Compound	System	Functional	Remark	Result
low-density a-InGaZnO4 model with ρ = 5.24 g·cm⁻³	Ga atom (neighbours O at 1.83, 1.86, 1.87 and 1.93 Å; nearest metal Zn at 2.96 Å; 3.72 Å from the defect) at an O vacancy (charge +2; the missing O was bonded to 1 In and 2 Ga; nearest metals Ga at 1.9 Å, Ga at 2.0 Å, In at 2.6 Å, In at 3.0 Å and Zn at 3.5 Å)	r2SCAN ΔSCF	not checked against measurements; a learned potential made the glass; without the cell's charged background, about 0.2 eV higher per unit of positive charge	ΔBE(Ga 2p) relative to the Ga mean in the defect-free film 0.63 eV
diffusion of the pair of substitutional Ge and a vacancy on Si sites along the Σ7 (321)[-111] symmetric tilt grain boundary in diamond-cubic Si	charge 0	PBEsol	not checked against measurements	ΔE_seg (reference: same defect in bulk Si, < 0 favors segregation) -2.68 eV
isolated system of one neutral zirconium atom and one neutral gold atom	lowest electronic state found, head-on collision, vs. center-of-mass energy	scalar-relativistic PBE0	not checked against measurements	distance of closest approach r0 at E = 1 eV 1.955 Å; distance of closest approach r0 at E = 3 eV 1.866 Å; distance of closest approach r0 at E = 10 eV 1.685 Å; distance of closest approach r0 at E = 30 eV 1.463 Å; distance of closest approach r0 at E = 100 eV 1.198 Å; distance of closest approach r0 at E = 300 eV 0.964 Å
a-SiO2 with a surface OH coverage of 4.1 per nm²	reaction C3H9Si* + H2 → C3H10Si + H* at a full inhibitor layer of hexamethyldisilazane (bound by SiMe3(NHSiMe3) + H* → SiC3H9* + SiC3H11N; 2.8 per nm²), in-plane cell area 1.45 nm²	ωB97M-V//r2SCAN+rVV10	r2SCAN+rVV10 missed its lab check on layers' densities and losses; one patch of a glass that a learned potential made; the slab has a lower form	barrier height measured from the adsorbed state 2.63 eV; saddle-point energy relative to the isolated reactants 2.59 eV; ΔE, separated reactants → adsorbed products 0.84 eV; energy of the separated products relative to the separated reactants 1.29 eV; energy of desorption of the volatile product 0.46 eV